Crystal; Space group; Functional; Remark; Excess enthalpy over a mechanical mixture of P21/c TiO2 and P21/c WO2 [meV atom⁻¹]
Ti3W5O16; P1; TM; doubtful: it includes the strain energy of another functional's geometry; 2.475